Simulation summary

## RbY(SeO3)Cl2 [P-1]
DFT (r2SCAN) results
4p-projected electron count per Rb site in the occupied bands: 6.0
Rb 4p-band center vs. VBM (occupied states): -8.42 eV
4d-projected electron count per Y site in the occupied bands: 1.2
Y 4d-band center vs. VBM (occupied states): -2.31 eV
4p-projected electron count per Se site in the occupied bands: 2.1
Se 4p-band center vs. VBM (occupied states): -4.59 eV

## CrGd6Si2S14 [P1, No. 1]
DFT (r2SCAN) results
5d-projected electron count per Gd site in the occupied bands: 1.8
4f-projected electron count per Gd site in the occupied bands: 7.1
Gd 4f-band center vs. VBM (occupied states): -6.10 eV
3d-projected electron count per Cr site in the occupied bands: 4.8
Cr 3d-band center vs. VBM (occupied states): -2.39 eV
3p-projected electron count per Si site in the occupied bands: 2.2

## C10H12BrNO2 [P21, No. 4]
r2SCAN+rVV10 results
2p-projected electron count per C site in the occupied bands: 2.7
C 2p-band center vs. VBM (occupied states): -5.07 eV
1s-projected electron count per H site in the occupied bands: 0.7
H 1s-band center vs. VBM (occupied states): -5.60 eV
2p-projected electron count per O site in the occupied bands: 4.5
O 2p-band center vs. VBM (occupied states): -3.65 eV

## Np3FeK2O12 [P-1, No. 2]
r2SCAN+U results
5f-projected electron count per Np site in the occupied bands: 3.5
Np 5f-band center vs. VBM (occupied states): -1.70 eV
2p-projected electron count per O site in the occupied bands: 4.6
O 2p-band center vs. VBM (occupied states): -2.33 eV